HSE06 run on PbSiGe2 in Amm2, #38, +1.6% strain along the [100] axis, no transverse cell relaxation finished: calculated band gap = 0.00 eV
PBEsol run on Ta5Re3 in P4/mmm finished: calculated band gap = 0.00 eV
SCAN0 run on ordered Cd0.25Zn0.5Hg0.25Se0.75Te0.25 in Cm, #8, Cm atomic arrangement with 50% mixed pairs finished: calculated band gap = 1.84 eV
PBEsol+SOC run on TiV2Cu in P4mm, #99 finished: calculated band gap = 0.00 eV
r2SCAN run on GePtS2Te2 in P-3m1, #164, using the GeSnS2Te2 cell parameters finished: calculated band gap = 0.00 eV
TPSSh run on CdGaAlSe2TeS in P1, #1 finished: calculated band gap = 2.26 eV
HSE03 run on Mg4Mo2N in I4/mmm, #139 finished: calculated band gap = 0.00 eV
PBEsol+SOC run on CuMo8 in I4/mmm finished: calculated band gap = 0.00 eV